Simulation summary

[HSE06] Sc2MoN4 in Fd-3m: calculated Eg^dir = 1.69 eV
[HSE06] CdBiCsCl6 in P312: calculated Eg^dir = 5.11 eV
[HSE06] InCl in Cmcm: calculated Eg^dir = 1.76 eV
[HSE06] Bi2YO4Cl in P4/mmm: calculated Eg^dir = 2.74 eV
[HSE06] SnTi2ZnO6 in P-3: calculated Eg^dir = 3.34 eV, calculated band-gap energy (incl. SOC) = 2.83 eV
[HSE06] V3Na2O6F5 in Cc: calculated Eg^dir = 3.65 eV
[HSE06] AlGa3Mg2N4 in P3m1: calculated Eg^dir = 3.15 eV, calculated density = 4.93 g/cc, energy relative to competing phases = 71 meV per atom
[HSE06] Zn2PbS3 in Pmn21: calculated Eg^dir = 2.54 eV, calculated band-gap energy (incl. SOC) = 2.14 eV
[HSE06] NaRbTeCl6 in P312: calculated Eg^dir = 3.92 eV
[HSE06] CaGeN2 in Pna21: calculated Eg^dir = 4.24 eV
[HSE06] Na2AgAs in Cmcm: calculated Eg^dir = 1.25 eV
[HSE06] ZnCsPS4 in P4/n: calculated Eg^dir = 4.04 eV
[HSE06] Al2CaC2 in P-3m1: calculated Eg^dir = 2.76 eV
[r2SCAN+rVV10] Tl3RbIBr3 in Pm-3m: calculated Eg^dir = 2.53 eV
[HSE06] Be3PoBr4 in P1: calculated Eg^dir = 4.17 eV
[HSE06] SrGeTeS in Pmn21: calculated Eg^dir = 1.31 eV
[HSE06] SbAsF6 in Pm: calculated Eg^dir = 6.62 eV, calculated band-gap energy (incl. SOC) = 6.14 eV
[HSE06] NaICl4 in C2/m: calculated Eg^dir = 3.35 eV
[HSE06] ScCsF4 in P4/mmm: calculated Eg^dir = 8.42 eV
[HSE06] Nb2PbO6 in P-31m: calculated Eg^dir = 3.81 eV, calculated density = 6.22 g/cc, energy relative to competing phases = 9 meV per atom; vs expt.: Nb2PbO6 (changbaiite, R3m): density 6.48 g/cm³
[HSE06] NaReN2 in R3m: calculated Eg^dir = 2.69 eV
[HSE06] SnAlSbO6 in P312: calculated Eg^dir = 3.22 eV, calculated density = 6.43 g/cc
[HSE06] HgK2Cs2S2 in P3m1: calculated Eg^dir = 2.09 eV
[HSE06] Cs3IO5 in Cmcm: calculated Eg^dir = 4.09 eV, calculated density = 4.90 g/cc, energy relative to competing phases = -57 meV per atom